When the Va_{N}–Va_{Al} complex in w-aluminum nitride (charge +3, spin 3/2, about Cs symmetry, nucleus: Al with 4 N at 1.87 to 1.90 Å, 1.9 Å from the atom with the most spin, mean of 2 alike) is calculated with DD-PBE0 on HSE06 geometries (remark: a state with opposed spins is lower; the ground state is unsure; the isotropic part lacks core polarization), the isotropic ²⁷Al HFCC is -8.75 MHz and the ²⁷Al dipolar hyperfine coupling b (A∥ = a_iso + 2b) is 0.52 MHz.
When an O vacancy near the interface of Al2O3 on Al0.25Ga0.75N(0001) (0.8 Å into the amorphous Al2O3 from interface 1, the Ga face, (0001), of Al0.25Ga0.75N against Al2O3, at a site bonded to 2 Al + 1 Ga) is calculated with HSE06 (remark: one site in one model; this method missed its lab check), the isotropic 69Ga hyperfine splitting constant of the atom bearing the most spin density, in the +1 charge state is 1523.0 MHz.
We ran RPBE on r2SCAN geometries on interstitially incorporated In in amorphous W2N (seeded in the largest open-volume sites and relaxed, site-averaged) (remark: the same calculation in r2SCAN missed its lab check; a learned potential made the glass; other atoms move most in some hops; the glass settled further at some sites; single hops understate the barrier to diffusion) and found that its min Em (single hop) is 2.53 eV and its E_sol at the saddle point of the easiest hop, referenced to bulk In is 3.93 eV.
When the etch step *OH + *OH → *O + H2O(g) (H2O forming from OH and a neighbouring OH; once the site has reacted with 2 HBr) on Al2O3(0001) (α phase, clean surface) (simulation cell of 1.37 nm²) is calculated with transition-state theory on RPBE//r2SCAN+rVV10 (remark: not checked against measurements; the initial surface may have a lower form; the products lie above the transition state), the log10 rate constant for passage through the transition state (s⁻¹, T = 25 °C) is -5.2, the log10 rate constant for passage through the transition state (s⁻¹, T = 250 °C) is 2.9 and the log10 rate constant for passage through the transition state (s⁻¹, T = 600 °C) is 7.2.
We ran LDA on perovskite BaTiO3 with 1 Zr for Ti in 8 formula units (stress-free, space group R3m, pseudocubic axes a ≤ b ≤ c) (remark: not checked against measurements; includes local shifts around the defects) and found that its site-averaged Ti polar displacement δa is 0.088 Å, its average Ti polar off-centering along b is 0.088 Å and its mean Ti polar displacement along the c axis is 0.088 Å.
We ran RPBE//r2SCAN+rVV10 on the removal of one surface atom as H2O(g) on anatase TiO2(001) bearing 4.7 terminal OH groups per nm², after uptake of 3.1 HCl per nm² (surface area of 1.28 nm² per cell) (remark: not checked against measurements; an upper bound) and found that its energy cost of removal at the easiest site found, with any ligands abstracted from the surface is 0.69 eV.
We ran ωB97X-D3(BJ) on gaseous Sn(GeH3)Cl3 (name: trichloro(germyl)tin) and found that its Sn–Ge separation is 2.559 Å, its r(Sn-Cl) (center to ligand) is 2.304 Å, its θ(Cl–Sn–Cl) is 106 deg and its angle between the Sn–Cl and Sn–Ge bonds is 113 deg.
When an F atom (bonded to Mo, and to Ru of the surface) of intact adsorbed MoF6 on clean (110)-oriented RuAl surface (coverage 1.00 × 10¹⁴ cm⁻²) is calculated with PBEsol ΔSCF on r2SCAN+rVV10 geometries (remark: not checked against measurements; partly dissociated, with a bond stretched by over 18%; at best metastable, as a reacted form is lower), the F 1s core-level shift (CLS) from F bound to Mo in gas-phase MoF6 after conversion to the vacuum scale by adding the adsorbate-free surface's work function is -3.89 eV.
We ran rev-vdW-DF2 with HSE06 band edges on a Co_{Pb} center in tetragonal lead titanate (P4mm) (Δμi = 0 for all elements, relative to the elemental phases) (remark: not checked against measurements) and found that its formation energy (EF = Eg/2) is 2.07 eV and its favored charge state for the Fermi level at the gap center is 1 e.
We ran ωB97M-V//ωB97X-D3(BJ) on the fragmentation of gaseous SbO(OH)⁺ to Sb(OH)⁺ and a neutral O atom (remark: not checked against measurements) and found that its energy of dissociation at 0 K is 2.94 eV.
We ran ωB97M-V without VV10//ωB97X-D3(BJ) on gaseous SeCl(OiPr) (name: chloro(isopropoxo)selenium) (remark: not checked against measurements) and found that its rotationally averaged electronic polarisability in the static limit is 12.8 Å^3.
We ran transition-state theory on r2SCAN+rVV10 on the reaction [C2H3O2]* + Ru(tmm)(CO)3 → [C2H3O2]Ru(tmm)(CO)2* + CO (Ru(tmm)(CO)3 = tricarbonyl(trimethylenemethane)ruthenium) at a full inhibitor layer of acetic acid (bound by AcOH + OH* → C2H3O2* + H2O; 5.6 per nm²) on Cu2O(100) with a bridging OH density of 5.6 nm⁻², as a model of the native oxide on Cu (A = 1.43 nm², P = 10 Pa) (remark: not checked against measurements; an unconfirmed saddle; the separated products may be too high; with estimated vibrations) and found that its log10 of the net turnover frequency in s⁻¹ at 150 °C, neglecting competing reactions is -20.0, its log10 of the net turnover frequency in s⁻¹ at 250 °C, neglecting competing reactions is -16.4 and its log10 of the net turnover frequency in s⁻¹ at 350 °C, neglecting competing reactions is -14.0.
When the reaction Al* + 3 F* + TMEDA(g) → Al vacancy + AlF3(TMEDA)(g) (TMEDA = tetramethylethylenediamine) at a top Al atom (originally bonded to 5 F) on α-AlF3(01-12), 5c site (surface area of 1.92 nm² per cell) is calculated with r2SCAN+rVV10 (remark: not checked against measurements), the overall reaction energy per atom removed is 3.39 eV.
We ran TASK on an O vacancy with added N near the interface of amorphous HfO2 on monolayer WSe2 (2.0 Å into the a-HfO2 from interface 1) (remark: one site in one model; one charge is only metastable; includes a wider rearrangement of the stack; the same calculation in HSE06 missed its lab check) and found that its +1/-1 transition energy above the valence-band top of single-layer WSe2 is -0.03 eV.
We ran r2SCAN molecular dynamics on one impact of a neutral 5 eV Ar atom on (0001) plane of graphite (incident angle 45° (0° = normal), undeflected path 2.00 Å from one C and 1.01 Å from a second, both in the top layer, sample at 0 K, depths referenced to the topmost host atom, negative outward) (remark: the total energy wasn't well conserved; one trajectory, not a mean) and found that its ΔPE at 80.6 fs is 1.57 eV, its ΔPE at 98.8 fs is 1.24 eV, its ΔPE at 117 fs is 1.29 eV, its ΔPE at 135.2 fs is 1.27 eV, its ΔPE at 153.3 fs is 1.08 eV and its ΔPE at 194.9 fs is 0.44 eV.
When a Na_{i} center in ordered Sc0.125Al0.875N (Cm) (alloy with an ordered atomic arrangement) is calculated with DD-RSH-CAM, the distance between Na and its nearest neighbor N in the +1 charge state is 2.12 Å and the distance between Na and its nearest neighbor N in the 0 charge state is 2.14 Å.